DFT results

1. SrHfSi3O9 in P-6c2: MACE-MPA-0 (machine-learned potential) Hill-averaged shear modulus G_H 52.21 GPa, VRH Young's modulus 134.0 GPa, C11 163.0 GPa, C12 61.42 GPa, C13 72.43 GPa, C33 194.8 GPa
2. AgFeMnO4 in Imma: PET-OMat-S (machine-learned potential) (remark: not the ground state) Hill-averaged shear modulus G_H 38.79 GPa, VRH Young's modulus 106.0 GPa, ν_H 0.367, polycrystalline longitudinal elastic wave velocity v_l 5.745 km s⁻¹, speed of sound (shear waves, polycrystal) 2.633 km s⁻¹, Debye characteristic temperature from elastic data 386.0 K
3. α-Si3N4: GGA-PBEsol Hill-averaged shear modulus G_H 130.4 GPa, VRH Young's modulus 328.4 GPa, C11 403.3 GPa, C12 144.4 GPa, C13 127.2 GPa; vs observed: Young's modulus = 320 GPa (α, ceramic); Si3N4 (phase not stated): shear modulus = 120 GPa (cutting-tool ceramic)
4. NbCrN2 in P3m1: PET-OMat-S (machine-learned potential) Hill-averaged shear modulus G_H 38.52 GPa, VRH Young's modulus 108.5 GPa, C11 244.6 GPa, C12 167.2 GPa, C13 161.2 GPa, C33 308.2 GPa
5. WSiO4 in F-43m: PET-OMat-S (machine-learned potential) (remark: doubtful: the cell is unstable against strain in DFT) Hill-averaged shear modulus G_H 7.55 GPa, VRH Young's modulus 22.11 GPa, C11 105.4 GPa, C12 103.3 GPa, C44 20.48 GPa, ν_H 0.465
6. InGaAsBi in Pmm2: PET-OMat-S (machine-learned potential) Hill-averaged shear modulus G_H 18.61 GPa, VRH Young's modulus 48.26 GPa
7. NaBiRu2O6 in P4/mmm: MACE-MPA-0 (machine-learned potential) Hill-averaged shear modulus G_H 45.22 GPa, VRH Young's modulus 124.1 GPa, C11 218.7 GPa, C12 98.06 GPa, C13 150.5 GPa, C33 259.7 GPa
8. Al3P2As in P3m1: GFN1-xTB (tight binding) Hill-averaged shear modulus G_H 34.44 GPa, VRH Young's modulus 88.65 GPa, C11 123.4 GPa, C12 46.51 GPa, C13 38.39 GPa, C33 131.3 GPa
9. NdAuAl in P63/mmc: MACE-MPA-0 (machine-learned potential) Hill-averaged shear modulus G_H 33.00 GPa, VRH Young's modulus 85.73 GPa, ν_H 0.299, polycrystalline longitudinal elastic wave velocity v_l 3.583 km s⁻¹, speed of sound (shear waves, polycrystal) 1.919 km s⁻¹, Debye characteristic temperature from elastic data 225.2 K
10. SrCaHf2O6 in Imm2: PBE+U Hill-averaged shear modulus G_H 75.89 GPa, VRH Young's modulus 196.1 GPa, ν_H 0.292, polycrystalline longitudinal elastic wave velocity v_l 6.029 km s⁻¹, speed of sound (shear waves, polycrystal) 3.269 km s⁻¹
11. Li2VNbO6 in R3: PET-MAD-S 1.6 (machine-learned potential) Hill-averaged shear modulus G_H 49.44 GPa, VRH Young's modulus 127.8 GPa, C11 188.7 GPa, C12 54.63 GPa, C13 55.76 GPa, C33 217.1 GPa
12. Fe4Co3Pd in Im-3m: EAM (force field) Hill-averaged shear modulus G_H 65.88 GPa, VRH Young's modulus 176.6 GPa, C11 220.3 GPa, C12 167.0 GPa, C44 118.7 GPa
13. SnSi11 in P3m1: GFN1-xTB (tight binding) Hill-averaged shear modulus G_H 38.88 GPa, VRH Young's modulus 100.3 GPa, C11 134.8 GPa, C12 52.96 GPa, C13 46.43 GPa, C33 155.1 GPa
14. In2TeSe in R3m: PET-OMAD-S+D3(BJ) (machine-learned potential) Hill-averaged shear modulus G_H 15.52 GPa, VRH Young's modulus 40.06 GPa, C11 60.96 GPa, C12 23.26 GPa, C13 17.22 GPa, C33 51.53 GPa
15. cubic perovskite PbSnO3 in Pm-3m: GGA-PBEsol Hill-averaged shear modulus G_H 87.47 GPa, VRH Young's modulus 223.0 GPa, C11 296.8 GPa, C12 98.74 GPa, C44 80.52 GPa
16. CuAu-ordered InGaSb2 in P-4m2: LDA (remark: doubtful: the run may have ended in a false, metastable or unconverged electronic or spin state) Hill-averaged shear modulus G_H 24.33 GPa, VRH Young's modulus 63.12 GPa, C11 84.04 GPa, C12 31.52 GPa, ν_H 0.297, theoretical Vickers hardness (H_v, empirical model) 3.673 GPa